DFT results

Compound  Space group  System  Theory  Result
Cd4SSeTe2  R3m  at 3 GPa  SevenNet-l3i5 (machine-learned potential)  lowest optical phonon at the zone centre (negative if imaginary) 38.28 cm⁻¹
ZrTiNbN3  P3m1  -  DFT-HSE06  calculated band gap 0.00 eV
InGa5Al2P8  R3m  -  DFT-r2SCAN  formation energy -0.54 eV/atom
La2AuSb  P4/mmm  -  AM05  volume 27.8 Å³/atom